Simulation summary

We ran r²SCAN+rVV10 on CaWN2 (calcium tungsten nitride) in P63/mmc and found that its heat of formation is -1.17 eV atom⁻¹.